Simulation summary

According to WC, Zr3Si3N8 (C2) has a computed lowest direct band-gap energy E_dir of 1.542 eV.
At the GW (G0W0@PBEsol) level, half-Heusler CoTiSb (F-43m) (biaxial ε∥ = -3%, (111) plane) shows a computed lowest direct band-gap energy E_dir of 2.085 eV.
According to HSE06+D3(BJ), GaIn3P3As (Amm2) has a computed lowest direct band-gap energy E_dir of 1.290 eV.
At the DFT-HSE06 level, Zn4CdS3Se2 (R3m) shows a computed lowest direct band-gap energy E_dir of 2.385 eV.